Crystal, Symmetry, Method, Remark, E_f [eV per atom]
CaMnSi, P4/nmm, PBE+D2, doubtful: it includes the strain energy of another functional's geometry, -0.39
W2Ta2SeSTe6, Pm, MACE-MPA-0 (machine-learned potential), -, -0.36
monoclinic Bi₂SbAsSe₃Te₃, Pm, PBE+D3(BJ), -, -0.23
orthorhombic Sn₂Si₆GeC₇, Imm2, DFT-PBE, -, 0.41